Simulation summary

a Si dangling bond (backed by two Si and one Ge) near the interface of SiO2 on Si0.5Ge0.5(001) strained to Si, 0.8 Å into the Si0.5Ge0.5 from interface 2, total charge 0, reaction: Si-H + H2O → Si-OH + H2 by HSE06 + transition-state theory with a kT/h prefactor (remark: one path at one site in one model; not checked against measurements) -> decadic logarithm of the forward rate constant in 1/s, corrected for zero-point energy, at 125 °C -1.1, decadic logarithm of the forward rate constant in 1/s, corrected for zero-point energy, at 400 °C 4.8, decadic logarithm of the ZPVE-corrected rate constant of the reverse reaction in s⁻¹ at 125 °C -4.2, decadic logarithm of the ZPVE-corrected rate constant of the reverse reaction in s⁻¹ at 400 °C 3.0
As dangling bond (backed by one Al, one Ga and one In) near the interface of Al<sub>2</sub>O<sub>3</sub> on As-terminated In<sub>0.5</sub>Ga<sub>0.5</sub>As(001), 1.1 Å into the In0.5Ga0.5As from interface 1, the upper As-terminated (001) face of In0.5Ga0.5As against Al2O3, total charge 0, reaction: As-H + H2O → As-OH + H2 by HSE06 + transition-state theory with a kT/h prefactor (remark: one path at one site in one model; an end point may not be fully relaxed; may include a change elsewhere in the stack; more than one step, with one saddle converged; not checked against measurements) -> decadic logarithm of the forward rate constant in 1/s, corrected for zero-point energy, at 125 °C -8.8, decadic logarithm of the forward rate constant in 1/s, corrected for zero-point energy, at 400 °C 0.3
a regular Ga-O bond near the interface of Al2SiO5 on GaN(0001), 0.1 Å into the amorphous Al2SiO5 from interface 1, the Ga face, (0001), of GaN against Al2SiO5, total charge 0, reaction: Ga-O + H2 → Ga-H + H-O by HISS + transition-state theory with a kT/h prefactor (remark: one path at one site in one model; not checked against measurements) -> decadic logarithm of the forward rate constant in 1/s, corrected for zero-point energy, at 125 °C -2.6, decadic logarithm of the forward rate constant in 1/s, corrected for zero-point energy, at 400 °C 3.9
O vacancy near the SiO<sub>2</sub> interface on the polar faces of 4H-SiC (model 3), 0.6 Å into the amorphous SiO2 from interface 2, the C face, (000-1), of 4H-SiC against SiO2, total charge 0, reaction: Si-C + H2 → Si-H + H-C by r2SCAN+rVV10 + transition-state theory with a kT/h prefactor (remark: one path at one site in one model; may include a change elsewhere in the stack; not checked against measurements) -> decadic logarithm of the forward rate constant in 1/s, corrected for zero-point energy, at 125 °C -22.9, decadic logarithm of the forward rate constant in 1/s, corrected for zero-point energy, at 400 °C -8.0, decadic logarithm of the ZPVE-corrected rate constant of the reverse reaction in s⁻¹ at 125 °C -13.6, decadic logarithm of the ZPVE-corrected rate constant of the reverse reaction in s⁻¹ at 400 °C -2.5